Compound; Symmetry; System; Theory; Volume [Å3/atom]
ordered Ge0.125Si0.875; No. 115; +4.5% biaxial strain in the (001) plane; GFN1-xTB (tight binding); 23